Computed values

DFT-r2SCAN predicts that Ga₃AlMg₂O₈ [R3̄m] has a formation energy per atom of -2.6 eV per atom.

vdW-DF3-opt2 gives InAg₂Sr [F4̄3m] a formation energy per atom of -0.2 eV per atom.

DFT-PBEsol gives In4AsBi3 [Pmm2] a formation energy per atom of 0.0 eV per atom.

DFT-r2SCAN predicts that VTl₃Se₄ [I4̄3m] has a formation energy per atom of -0.7 eV per atom.

PET-OMat-S (machine-learned potential) gives WV2TaC4 [R3m] a formation energy per atom of -0.3 eV per atom.

DFT-r2SCAN predicts that YRuGa [P-62m] has a formation energy per atom of -0.5 eV per atom.

SevenNet-l3i5 (machine-learned potential) predicts that Rh₂TiHfBa₂P₄ [C222] has a formation energy per atom of -1.1 eV per atom.

DFT (LDA) predicts that AlYCO [P6₃mc] (remark: doubtful: it includes the strain energy of another functional's geometry) has a formation energy per atom of -1.8 eV per atom.